| compound | functional | remark | activation barrier from reactants adsorbed at infinite separation [eV] |
|---|---|---|---|
| CH2C(CH2)CH2O + O → CH2C(CH2)CHO + OH reaction with all species adsorbed on Ru(10-11) | rev-vdW-DF2 | this method missed its lab check | 1.60 |
| the reaction H2O* + F* → HF* + OH* on Mo(111) | r2SCAN+rVV10//rev-vdW-DF2 | the same calculation in rev-vdW-DF2 missed its lab check; a lower minimum lies just before the saddle | 0.47 |